First-principles data

| Crystal | Symmetry | Case | Functional | Remark | Result |
|---|---|---|---|---|---|
| GaAlAs2 (P-4m2) with S on 3.12% of the As sites (6.8×10²⁰ cm⁻³) | - | ordered alloy, periodic array of neutral dopants, at the undoped r2SCAN lattice, no spin-orbit coupling | TASK on r²SCAN geometries | the same calculation in HSE06 missed its lab check | Drude effective mass of the dopant-free host with as many conduction electrons, modelled with rigid bands 0.337 m_e; unscreened free-carrier plasma energy from rigid filling of the undoped host's conduction bands to the same electron concentration 1.67 eV |
| amorphous In-Ga-Zn oxide (In:Ga:Zn = 1:2:1) | - | Ga atom (bonded to 4 O; 3.72 Å from the defect) at an O vacancy holding one H (charge +1; as H on metal; the missing O was bonded to 1 In, 1 Ga and 1 Zn; nearest metals Ga at 1.8 Å, Zn at 2.3 Å, In at 2.6 Å, Ga at 3.2 Å and Zn at 3.3 Å) | HSE06 on r²SCAN geometries | such values missed their lab check; a learned potential made the glass; the sign means little, as η is near 1 | nuclear quadrupole coupling constant C_Q of ⁷¹Ga 26.7 MHz |
| hydroxyl-covered monoclinic HfO$_{2}$(001) with a bridging OH density of 7.6 × 10¹⁴ cm⁻² | - | surface Hf atom (bonded to 6 O, and to F of the adsorbate; 1.5 Å below the adsorbate-free surface's top heavy atom) beside reacted MoF6 (split into F5MoO (with O from the slab, on Hf) and F (on Hf)), coverage 0.95 per nm² | r²SCAN ΔSCF on r²SCAN+rVV10 geometries | its lab check passed, but had no case like this; its calibration, in a metal, may not carry over; other products may be lower; less sure for a transition metal in a compound | Hf 4f7/2 binding energy (referenced to the vacuum level of the adsorbate-free surface, calibrated to one measured line) 21.95 eV |
| Σ7(321)[-111] symmetric tilt GB of CsCl-type NiAl with Co replacing Ni | - | 1.09 solute atoms per nm² | LDA + Landauer transport | the same calculation in r2SCAN missed its lab check on pure metals' clean boundaries; what a magnetic solute adds depends strongly on the functional; the functionals differ on the solute's moment; may not be converged; its magnetic state is unsure | spin-up resistance-area product 1.51 fΩ m²; RA_↓ 1.51 fΩ m² |
| amorphous In-Ga oxide (In:Ga = 2:1) | - | O atom (of a hydroxyl; neighbours In at 2.22 Å (which has 6 O), In at 2.24 Å (5 O), In at 2.41 Å (4 O); H at 0.989 Å; 0.99 Å from the defect) at interstitial H (charge -1; as a hydroxyl; nearest metals Ga at 2.4 Å, In at 2.5 Å, In at 2.6 Å, In at 2.6 Å and In at 2.9 Å) | DFT-r2SCAN | not checked against measurements; a learned potential made the glass; it may ionize in a larger cell; metals trap two of the electrons, and in HSE06 such forms are almost never as stable as charge +1; without the cell's charged background, about 0.2 eV higher per unit of positive charge; with the core hole its sign may differ | initial-state O 1s core-level shift (CLS) from the mean O binding energy in the defect-free film 0.66 eV; O 1s binding energy shift without final-state effects, relative to the same atom in the absence of the defect 0.48 eV |
| 2H-WS$_{2}$ | P6$_{3}$/mmc, No. 194 | C–C complex ($\mathrm{C_{S}}$–$\mathrm{C_{S}}$), 2H polytype, at the measured lattice, charge -1, D3h symmetry | DFT-HSE06 | - | C-C bond distance at the defect site 1.729 angstrom |
| initially unpassivated rhodium (111) surface with sulfur adsorbed to an areal density of 4.0 atoms/nm² | - | 0.75 nm² cell | RPBE//r²SCAN+rVV10 | r2SCAN+rVV10 missed its lab check on level shifts; r2SCAN+rVV10's magnetism here may be an artefact | work function Φ 5.04 eV; work function change upon surface modification 0.05 eV |
| tantalum-doped R3m InGaZnO$_{4}$ with a dopant concentration of 1.4×10²¹ cm⁻³ (11.1% of the zinc sites) | - | crystal with Ga and Zn in separate layers, periodic array of neutral dopants, at the undoped r2SCAN lattice, site symmetry m, no spin-orbit coupling | TASK on r²SCAN geometries | the same calculation in HSE06 missed its lab check; another form is close in energy, and other methods may prefer it | E$_{F}$ − E$_{V}$ 4.477 eV; energy upshift ΔE of the fundamental absorption edge 1.809 eV; optical (conductivity) effective mass of electrons 0.640 m_e; bare plasma energy 2.42 eV |
| the reaction AlHBr2* → AlHBr* + Br* on Al-terminated D023-ZrAl3(110) | - | - | r²SCAN+rVV10//rev-vdW-DF2 | the same calculation in rev-vdW-DF2 missed its lab check | forward barrier E$_{a}$,fwd, referenced to the adsorbed reactant 0.28 eV; transition-state energy relative to the gas-phase reactant -2.24 eV |
| YAG (Y$_{3}$Al$_{5}$O$_{12}$) | Ia-3d, No. 230 | Mg-on-Y substitution ($\mathrm{Mg_{Y}}$) | DD-RSH-CAM | a further charge may be stable; this method missed its lab check | highest stable charge q 2 e |
| MgZn$_{3}$Se$_{4}$ | P-43m, No. 215 | Au-on-Zn substitution ($\mathrm{Au_{Zn}}$), an ordered alloy | DFT-r2SCAN | - | QTAIM charge of the Au atom with the defect in the -1 charge state -0.01 e |
| gaseous MoClBr3 | - | name: tribromochloromolybdenum | G0W0@ωB97X-D3(BJ)//ωB97X-D3(BJ) | not checked against measurements | IE of occupied level 1, numbered from the top with degenerate levels merged 8.9 eV; IE of occupied level 2, numbered from the top with degenerate levels merged 10.7 eV; IE of occupied level 3, numbered from the top with degenerate levels merged 11.0 eV; IE of occupied level 4, numbered from the top with degenerate levels merged 11.2 eV; IE of occupied level 5, numbered from the top with degenerate levels merged 11.9 eV; IE of occupied level 6, numbered from the top with degenerate levels merged 12.2 eV |